Computed values

Crystal & Symmetry & System & Method & Remark & Result \\
\hline
β-Si3N4(0001) with 6.0 NH2 and 6.0 NH per nm² & - & etch step (*N)2(*NH)Zr(NH2) + HCl(g) → (*N)2(*NH)ZrCl + NH3(g) (HCl replacing NH2; Zr in place of the reacting Si atom; the site also has a dative bond to *NH), 1.50 nm² cell & rev-vdW-DF2//r2SCAN+rVV10 & r2SCAN+rVV10 missed its lab check on barriers; a barrierless path may exist; a higher saddle may lie on the way; the saddle covers only a later part of the step; the saddle covers only part of the step; the saddle may be that of another motion & reverse barrier (from the adsorbed products) 0.26 eV \\
Co at the Σ5 (001) twist grain boundary in fcc Rh & - & substituting for Rh, 1.38 solute atoms per nm² & PBEsol + Landauer transport & the same calculation in r2SCAN missed its lab check on pure metals' clean boundaries; what a magnetic solute adds depends strongly on the functional; may not be converged & specific resistance added to the clean boundary's 0.020 fΩ m²; specific resistance 0.442 fΩ m²; mean electron reflection probability 51.1 %; Landauer conductance per area 1.157 ×10¹⁵ S/m² \\
electron-attachment-induced cleavage of vapor-phase SbOF3 into neutral SbOF2 and the atomic fluorine anion & - & - & CCSD(T)//ωB97X-D3(BJ) & not checked against measurements & thermochemical threshold energy at 0 K 0.66 eV \\
gaseous Ge(iBu)Cl3 & - & - & PBE0-D3(BJ) & - & dipole moment 3.32 D; HOMO energy -8.79 eV; calculated HOMO-LUMO gap 7.49 eV; zero-point energy 332.5 kJ/mol; standard entropy at 298 K 455 J/(mol K); harmonic wavenumber of the strongest infrared band 429 cm-1 \\
monoclinic zirconia & - & Re-on-Zr substitution, ground-state configuration in each charge state & DD-r2SCAN & the supercell may bias an open shell's anisotropy; not checked against measurements & lowest principal value of the elastic dipole (positive if it expands the crystal) (charge +1, Fermi level at the valence band top) -10.9 eV; middle principal value of the elastic dipole (positive if it expands the crystal) (charge +1, Fermi level at the valence band top) -8.3 eV; highest principal value of the elastic dipole (positive if it expands the crystal) (charge +1, Fermi level at the valence band top) -5.6 eV \\
reaction RuH2(PF3)3* → RuH(PF3)3* + H* on Ru/Si-terminated CsCl-type RuSi(110) & - & - & r2SCAN+rVV10//rev-vdW-DF2 & the same calculation in rev-vdW-DF2 missed its lab check & activation barrier from the adsorbed reactant 0.30 eV \\
the gas-phase dissociation InMe2(NH3)⁺ → InMe(NH3)⁺ + CH3 & - & - & ωB97M-V//ωB97X-D3(BJ) & not checked against measurements & dissociation energy at 0 K 2.86 eV \\
SrTiO3 & Pm-3m & cubic perovskite structure, in tension along [100], other stresses relaxed & RPBE & in r2SCAN the structure is unstable, or nearly so, even before it's strained & true tensile stress (at 30% tensile strain) 17.8 GPa \\
HCHO* → HCO* + H* on the Al-terminated Al3Ti(110) surface & - & - & harmonic transition-state theory on rev-vdW-DF2 & this method missed its lab check on barriers & log10 of the forward rate constant in s⁻¹ (200 °C) 6.2; log10 of the forward rate constant in s⁻¹ (300 °C) 7.5; log10 of the forward rate constant in s⁻¹ (400 °C) 8.4; log10 of the backward rate constant in s⁻¹ (300 °C, per site at unit coverages) 10.1; log10 of the reaction probability per collision from the gas (300 °C) 0.0 \\
ZnO (zinc oxide) & - & vacancy on the Zn sublattice neighboring H in an interstitial position, charge 0, spin 1/2, about C1 symmetry, nucleus: O with 3 Zn at 2.00 to 2.01 Å, with the most spin & PBEsol on HSE06 geometries & - & isotropic ¹⁷O hyperfine coupling a -15.2 MHz; axial ¹⁷O hyperfine coupling b (A∥ = a + 2b) -51.5 MHz; quadrupole coupling eQVzz/h of ¹⁷O -2.47 MHz; net spin on the atom (in its Voronoi cell) 0.360 electrons \\
pristine Cu(111) & - & ordered monolayer of the carboxylic acid C11H5F17O2 (R-COOH → RCOO* + ½ H2, R = 1H,1H,2H,2H-perfluorodecyl), molecular coverage 3.64 nm⁻², 2 per periodic cell & optB88-vdW on rev-vdW-DF2 geometries & this kind of calculation missed its lab check; such changes were mostly too negative; noisy by about 0.05 eV & change in work function on coating 1.20 eV \\
wurtzite AlN with Si on 8.33% of the cation sites and C on 8.33% of the anion sites & - & stress-free, one quasi-random Al44Si4C4N44 cell, single domain & r2SCAN+rVV10 & this method missed its lab check & piezoelectric constant d33 5.2 pm/V; piezoelectric constant d31 -2.1 pm/V; piezoelectric constant d15 -2.4 pm/V; piezoelectric constant d33,f of a clamped film (along c) 4.02 pm/V \\
decomposition SiFI* → SiF* + I* over Ni-terminated δ-Ni2Si(100), indexed with b < a < c & - & - & optB88-vdW//rev-vdW-DF2 & the same calculation in rev-vdW-DF2 missed its lab check; an adsorbate has partly split; the saddle is mainly another motion than the bond's breaking & activation barrier from the adsorbed reactant 0.27 eV \\
amorphous InGaZnO4 of low density (5.24 g/cm³) & - & O atom (bonded to 1 Ga and 3 Zn; to 1 Ga and 2 Zn without the defect; 3.20 Å from the defect) at an O vacancy holding two H (charge 0; as two H on metals; the missing O was bonded to 2 Ga and 2 Zn; nearest metals Ga at 1.8 Å, Zn at 2.1 Å, Ga at 2.7 Å, Zn at 2.7 Å and Zn at 3.6 Å) & LAK on r2SCAN geometries & such values missed their lab check; a learned potential made the glass; includes a lasting rearrangement of the glass & quadrupole coupling C_Q of ¹⁷O -2.53 MHz \\
amorphous In-Ga-Zn oxide (In:Ga:Zn = 5:1:6) & - & O atom (bonded to 2 In and 2 Zn; 3.76 Å from the defect) at an O vacancy holding two H (charge +2; as one H on metal and a hydroxyl; the missing O was bonded to 1 In and 3 Zn; nearest metals Zn at 1.8 Å, In at 2.0 Å, Zn at 2.4 Å, Zn at 2.4 Å and In at 3.6 Å) & r2SCAN meta-GGA & such values missed their lab check; a learned potential made the glass; includes a lasting rearrangement of the glass & quadrupole coupling C_Q of ¹⁷O -2.71 MHz; field-gradient asymmetry η 0.29 \\
the gas-phase dissociative ionization e⁻ + TiH2Cl → TiH2 + Cl⁺ + 2 e⁻ & - & - & ωB97M-V//ωB97X-D3(BJ) & not checked against measurements & thermochemical threshold energy at 0 K 17.64 eV \\
tetragonal (P42/nmc) HfO2 with Er on 6.25% of the cation sites and compensating vacancies on 1.56% of the O sites & - & stress-free, one quasi-random Hf30Er2O63 cell & r2SCAN+rVV10 & this method missed its lab check & energy relative to the polar Pca21 phase 41.4 meV per formula unit \\
In-Ga-O in the amorphous phase (In:Ga at. ratio 3:1) & - & Ga atom (bonded to 4 O; 2.82 Å from the defect) at an O vacancy holding two H (charge 0; as two H on metals; the missing O was bonded to 1 In and 2 Ga; nearest metals Ga at 1.8 Å, In at 2.2 Å, Ga at 2.5 Å, Ga at 2.9 Å and Ga at 3.5 Å) & LAK on r2SCAN geometries & such values missed their lab check; a learned potential made the glass; the sign means little, as η is near 1 & quadrupole coupling C_Q of ⁷¹Ga -10.0 MHz \\
the hcp Ru(0001) / D022 Al3Nb(112) junction & - & listed from the bottom up, matched at 13:3 surface cells, strained by up to 2%, each crystal's close-packed rows turned from the last one's by 21° & PBEsol + Landauer transport & the same calculation in r2SCAN missed its lab check on sharp joins of pure metals; an idealized interface; sensitive to the cell, as the crystal has few channels & specific resistance 7.77 fΩ m²; mean electron reflection probability (incident from the lower Ru) 95.4 %; mean electron reflection probability (incident from the upper Al3Nb) 24.9 %; Landauer conductance per area 0.07739 ×10¹⁵ S/m² \\
wurtzite beryllium oxide & - & Si-on-Be substitution & r2SCAN with HSE06 band edges & an unsure finite-size correction; a charge may not be stable; the host's gap may be too narrow & transition level above valence band (-2/-3) 8.56 eV; transition level below conduction band (-2/-3) 1.01 eV \\
pristine p(2×2)-reconstructed Ge(100) with buckled dimers & - & O atom (in CO; bonded to C) of reacted Mo(CO)6 (split into C5MoO5 (on Ge) and CO (on Ge)), 0.78 nm⁻² coverage & r2SCAN ΔSCF on r2SCAN+rVV10 geometries & not checked against measurements; other products may be lower & initial-state part of the O 1s shift (relative to O bonded to C in gaseous hexacarbonylmolybdenum) 1.05 eV \\
gaseous VI2 & - & name: vanadium diiodide & ωB97X-D3(BJ) & - & harmonic wavenumber (mode 1 of 4 in ascending order) 30 cm-1; harmonic wavenumber (mode 2 of 4 in ascending order) 34 cm-1; harmonic wavenumber (mode 3 of 4 in ascending order) 154 cm-1; harmonic wavenumber (mode 4 of 4 in ascending order) 359 cm-1 \\
gaseous GeMe3(CH2tBu)⁺ & - & doublet, cation of: trimethyl(neopentyl)germane & ωB97X-D3(BJ) & - & Hirshfeld charge on the Ge atom 0.52 e; Hirshfeld charge on each methyl ligand 0.02 e; Hirshfeld charge on the neopentyl ligand 0.41 e; Hirshfeld spin population on the Ge atom 0.19; Hirshfeld spin population on each methyl ligand 0.04; Hirshfeld spin population on the neopentyl ligand 0.69 \\
amorphous In-Ga-Zn-O (In:Ga:Zn = 3:2:1) & - & O atom (bonded to 4 In; 3.84 Å from the defect) at interstitial H (charge -1; as H on metal; nearest metals In at 1.7 Å, Zn at 2.8 Å, In at 3.1 Å, Ga at 3.2 Å and Ga at 3.2 Å) & r2SCAN meta-GGA & such values missed their lab check; a learned potential made the glass; usually not the lowest form at this charge; the sign means little, as η is near 1 & quadrupole coupling C_Q of ¹⁷O -2.46 MHz; field-gradient asymmetry η 0.92 \\
low-cristobalite SiO2(101) (single-silanol coverage: 4.9 nm⁻²) & - & band of the O-H stretch of OH bonded to Si (2 modes per cell) at the reacting site before the step O-H* + RuCp2 → O-Ru(C5H5)* + CpH, cell area 1.6 nm² & rev-vdW-DF2 & - & mean length of the stretching bonds 0.976 Å \\
pair of neutral B and Sc atoms in vacuum & - & lowest-energy state found, separate α and β spatial orbitals & scalar-relativistic r2SCAN & - & expectation value of S² (0.1 Å apart) 2.00; expectation value of S² (0.125 Å apart) 2.00; expectation value of S² (0.15 Å apart) 2.00; expectation value of S² (0.2 Å apart) 2.00; expectation value of S² (0.25 Å apart) 0.00; expectation value of S² (0.3 Å apart) 0.00 \\
short-circuited Mo(110)/Hf0.5Zr0.5O2(001)/Mo(110) capacitor with a polar Pca2_1 film & - & 8-cation-plane ordered alloy film, ε_biaxial = -1%, Mo (bcc) strained to match, abrupt contacts, single-domain state, P vs. cubic fluorite & RPBE on r2SCAN+rVV10 geometries & the same calculation in r2SCAN+rVV10 missed its lab check; includes any change in the interface's bonding & change in the electron barrier on polarization switching (pointing away from the electrode minus toward it) 0.00 eV \\
single Al atom adsorbed on Si(111) with a monolayer of H (one atop each top-layer Si atom) & - & - & transition-state theory on rev-vdW-DF2 with r2SCAN+rVV10's prefactor & the same calculation in r2SCAN+rVV10 missed its lab check on barriers; the adatom is only metastable, as it can react with the surface; only a scale, as the barrier is under 3 kT & rate per path of hopping in the easiest direction (25 °C) 1.1e+11 s⁻¹; rate per path of hopping in the easiest direction (100 °C) 2e+11 s⁻¹; rate per path of hopping in the easiest direction (250 °C) 4e+11 s⁻¹; rate per path of hopping in the easiest direction (400 °C) 5.9e+11 s⁻¹ \\
gaseous BiI2⁻ & - & triplet, anion of: bismuth diiodide & r2SCAN-D4//ωB97X-D3(BJ) & - & electronic energy of the singlet relative to the triplet 0.41 eV \\
wurtzite AlN alloyed with Y at 33.3% of the cation sites & - & (0001) film, in-plane biaxial strain 0%, a single quasi-random Al32Y16N48 configuration & DFT (PBEsol) & the same calculation in r2SCAN+rVV10 missed its lab check & electromechanical coupling kt² 15.7 % \\
amorphous In-Ga-Zn oxide (In:Ga:Zn = 1:3:2) & - & O atom (neighbours Ga at 1.85 Å (which has 4 O), Ga at 1.94 Å (4 O), Ga at 1.98 Å (4 O); 2.43 Å from the defect) at an O vacancy (charge +2; the missing O was bonded to 2 In and 1 Ga; nearest metals Ga at 2.0 Å, Ga at 2.4 Å, In at 2.4 Å, In at 3.0 Å and Ga at 3.0 Å), 1 eV broadening, energy scale calibrated to ZnO's measured peak & LAK with a full core hole on r2SCAN geometries & such values missed their lab check; a learned potential made the glass; includes a lasting rearrangement of the glass & onset of the O K-edge absorption (where the cross-section reaches 0.25 Mb) 532.87 eV; centroid of the O K-edge absorption (over 528 to 548 eV) 538.36 eV; peak energy of the O K-edge absorption (1st of 4 peaks) 534.6 eV; peak energy of the O K-edge absorption (2nd of 4 peaks) 537.4 eV; peak energy of the O K-edge absorption (3rd of 4 peaks) 543.2 eV; peak energy of the O K-edge absorption (4th of 4 peaks) 545.3 eV \\
pair of neutral Nb and La atoms in vacuum & - & state: lowest found, energy reference: free atoms & scalar-relativistic PBE0 & not checked against measurements & interaction energy (1.4 Å apart) 44.23 eV; interaction energy (1.5 Å apart) 26.69 eV; interaction energy (1.6 Å apart) 15.22 eV; interaction energy (1.8 Å apart) 3.008 eV; interaction energy (2 Å apart) -1.493 eV; interaction energy (2.2 Å apart) -2.727 eV \\